DFT results

[DFT (r2SCAN)] Ti2CN [P3m1], Mn substituting for Ti (site 6 of 6), 1 in 24: substitution energy = 2.97 eV